{"formula": "rhombohedral SnP2Se3S3", "sg": "No. 146", "xc": "rev-vdW-DF2", "net magnetic moment [μB per atom]": 0.00}
{"formula": "rhombohedral VCa4O5", "sg": "No. 166", "case": "double counting: following, kelvin: 600", "xc": "PBEsol+DMFT at 600 K", "magnetic ions' share of the states at the poorer edge of the gap by DMFT, taken as 0 if there is no gap or a wide band sets it [%]": 59}
{"formula": "hexagonal CdPbSe2", "sg": "No. 186", "xc": "r2SCAN+rVV10", "density [g/cm³]": 6.76, "energy above competing phases [meV/atom]": 47, "cohesive energy [eV/atom]": 3.11}
{"formula": "orthorhombic Fe2Pb3F10", "sg": "No. 71", "xc": "DFT-r2SCAN", "volume [Å³ per atom]": 14.4}
{"formula": "rhombohedral Ga4V3Ti9", "sg": "No. 155", "xc": "DFT-PBEsol", "volume [Å³ per atom]": 15.0}
{"formula": "hexagonal NbTiScB6", "sg": "No. 187", "xc": "DFT-r2SCAN", "net magnetic moment [μB per atom]": 0.00}
{"formula": "hexagonal AlBeLa", "sg": "No. 187", "xc": "DFT-r2SCAN", "density [g/cm³]": 4.25, "energy above competing phases [meV/atom]": 187, "cohesive energy [eV/atom]": 3.94, "states at Fermi level [per eV per atom]": 0.68}
{"formula": "orthorhombic CrBaSe2", "sg": "No. 63", "xc": "DFT-PBE", "density [g/cm³]": 5.02, "energy above competing phases [meV/atom]": 64, "cohesive energy [eV/atom]": 4.01}
{"formula": "Na3LaSb2", "sg": "P21/m", "xc": "r2SCAN+rVV10", "energy above competing phases [meV/atom]": 47}
{"formula": "monoclinic ZnSbO2Cl", "sg": "No. 11", "xc": "HSE06+D3", "calculated band gap [eV]": 3.92}
{"formula": "full-Heusler MnNi2Sb", "xc": "DFT-r2SCAN", "density [g/cm³]": 8.91, "energy above competing phases [meV/atom]": 109, "cohesive energy [eV/atom]": 3.96, "states at Fermi level [per eV per atom]": 0.51}
{"formula": "monoclinic Sc2CuLiS4", "sg": "No. 12", "xc": "DFT-r2SCAN", "net magnetic moment [μB per atom]": 0.00}